HSE06 + SOC gives hole-type charge carriers in TiSn9O20 [#12] a thermoelectric power at 600 K and a carrier density of 1e+18 cm⁻³ of 637 μV K⁻¹, a thermoelectric power at 600 K and a carrier density of 1e+19 cm⁻³ of 440 μV K⁻¹, a thermoelectric power at 600 K and a carrier density of 1e+20 cm⁻³ of 246 μV K⁻¹ and a thermoelectric power at 600 K and a carrier density of 1e+21 cm⁻³ of 80 μV K⁻¹.
r2SCAN + SOC predicts that hole-type charge carriers in SrAg2GeSe2S2 [#5] (remark: The undoped crystal's own electrons and holes change the coefficient by 10 μV/K or more up to 10¹⁸ per cm³ at 900 K, and the second set's often at heavier doping and lower temperature too. Those values hang on the gap, and on giving electrons and holes the same relaxation time. r2SCAN usually makes a gap too narrow. HSE06 gives these bands a gap of 1.09 eV) has a thermoelectric power at 600 K and a carrier density of 1e+18 cm⁻³ of 472 μV K⁻¹, a thermoelectric power at 600 K and a carrier density of 1e+19 cm⁻³ of 284 μV K⁻¹ and a thermoelectric power at 600 K and a carrier density of 1e+20 cm⁻³ of 116 μV K⁻¹.
HSE06 + SOC gives electrons in NbO(PO4) [P4/n] a thermoelectric power at 600 K and a carrier density of 1e+18 cm⁻³ of -790 μV K⁻¹, a thermoelectric power at 600 K and a carrier density of 1e+19 cm⁻³ of -592 μV K⁻¹, a thermoelectric power at 600 K and a carrier density of 1e+20 cm⁻³ of -395 μV K⁻¹ and a thermoelectric power at 600 K and a carrier density of 1e+21 cm⁻³ of -207 μV K⁻¹.
HSE06 + SOC predicts that conduction-band electrons in aluminum selenide [#9] has a thermoelectric power at 600 K and a carrier density of 1e+18 cm⁻³ of -438 μV K⁻¹, a thermoelectric power at 600 K and a carrier density of 1e+19 cm⁻³ of -258 μV K⁻¹, a thermoelectric power at 600 K and a carrier density of 1e+20 cm⁻³ of -166 μV K⁻¹ and a thermoelectric power at 600 K and a carrier density of 1e+21 cm⁻³ of -80 μV K⁻¹.
r2SCAN + SOC gives holes in CsDyS2 [P63/mmc] a thermoelectric power at 600 K and a carrier density of 1e+18 cm⁻³ of 680 μV K⁻¹, a thermoelectric power at 600 K and a carrier density of 1e+19 cm⁻³ of 482 μV K⁻¹, a thermoelectric power at 600 K and a carrier density of 1e+20 cm⁻³ of 288 μV K⁻¹ and a thermoelectric power at 600 K and a carrier density of 1e+21 cm⁻³ of 128 μV K⁻¹.
r2SCAN + SOC gives conduction-band electrons in sudovikovite (platinum diselenide) (remark: The undoped crystal's own electrons and holes change the coefficient by 10 μV/K or more up to 10²⁰ per cm³ at 300 K, up to 10²⁰ at 600 K and up to 10²¹ at 900 K, and the second set's often at heavier doping and lower temperature too. Those values hang on the overlap, and on giving electrons and holes the same relaxation time. r2SCAN can close a real gap. HSE06 gives these bands no gap) a thermoelectric power at 600 K and a carrier density of 1e+18 cm⁻³ of -83 μV K⁻¹, a thermoelectric power at 600 K and a carrier density of 1e+19 cm⁻³ of -87 μV K⁻¹, a thermoelectric power at 600 K and a carrier density of 1e+20 cm⁻³ of -114 μV K⁻¹ and a thermoelectric power at 600 K and a carrier density of 1e+21 cm⁻³ of -127 μV K⁻¹.
HSE06 + SOC predicts that conduction-band electrons in Zn2SiO5 [#44] has a thermoelectric power at 600 K and a carrier density of 1e+18 cm⁻³ of -500 μV K⁻¹, a thermoelectric power at 600 K and a carrier density of 1e+19 cm⁻³ of -304 μV K⁻¹ and a thermoelectric power at 600 K and a carrier density of 1e+20 cm⁻³ of -128 μV K⁻¹.
HSE06 + SOC gives hole-type charge carriers in ordered PtSe0.5S0.5 [#115] a thermoelectric power at 600 K and a carrier density of 1e+18 cm⁻³ of 717 μV K⁻¹, a thermoelectric power at 600 K and a carrier density of 1e+19 cm⁻³ of 520 μV K⁻¹, a thermoelectric power at 600 K and a carrier density of 1e+20 cm⁻³ of 330 μV K⁻¹ and a thermoelectric power at 600 K and a carrier density of 1e+21 cm⁻³ of 160 μV K⁻¹.